D019 La₃Al(0001), 8.1 Å film; TM; work function 3.27 eV
Ti₃Cu in P4/mmm, no. 123; SG4; D(E) averaged from about 0.4 eV below to about 0.4 eV above EF 1.060 states/eV per atom
Ta3Nb4 in I4/mmm; r2SCAN; unit-cell parameter a 3.303 Å; unit-cell edge length c 23.12 Å; ρ 12.04 g cm⁻³; mean nearest-neighbour distance 2.857 Å; shortest interatomic distance 2.850 Å
CoAl₂Si₂ in C2/m, no. 12; PBEsol; mean atomic volume 13.9 Å³/atom
AgPS(100) in Pnma, no. 62, 17.7 Å film; HISS (remark: doubtful: it includes the strain energy of another functional's geometry); surface formation energy 0.23 J/m2
CaNi₂In₂ in I4/mmm, no. 139, neutral calcium-on-nickel antisite defect (Ca(Ni)), 25-atom cell; PBEsol; D(E) averaged from about 0.4 eV below to about 0.4 eV above EF 0.629 states/eV per atom
FeIr₃ in P4/mmm, no. 123, yttrium at the iridium position (Y(Ir)) (site 2 of 2), 1 in 24; MACE-MPA-0 (machine-learned potential); substitutional energy 0.53 eV
Ge₉Si₇ in Cm, no. 8; PBEsol; computed largest Eg near the Fermi energy 0.407 eV; computed ε(lowest unoccupied) − ε(highest occupied) 0.407 eV
CaTi₂Ir₂ in I4/mmm, no. 139; PBEsol; formation energy per atom -0.66 eV atom⁻¹
Hf₂ZrCo₃(110) in P4/mmm, no. 123, 6.6 Å film; r2SCAN (remark: doubtful); work function 4.07 eV
RuNiGeSi(100) in P2₁, no. 4, 13.9 Å film; r2SCAN; surface formation energy 2.06 J/m2
Na2ThF6 in P-31m, neutral F vacancy, 27-atom cell; mBEEF; total spin moment per cell 1.001 μ_B; largest atomic spin magnetic moment 0.317 μ_B